[HSE06] Ga2SbBi (I-42d), (110) surface, 6.7 Å film: E_vac − E_CBM = 4.2 eV
[PBE] ordered Sr0.5Ca0.5H2 (1 0 0) (Pmn21), 7.5 Å thick: E_vac − E_CBM = 1.2 eV
[HSE06@PBE] ordered In0.75Ga0.25Te (Pm), freestanding sheet, 3 monolayers (remark: doubtful): E_vac − E_CBM = 4.0 eV
[PBEsol] Al2Se3 (Cc), (010) surface, 13.4 Å film: E_vac − E_CBM = 4.1 eV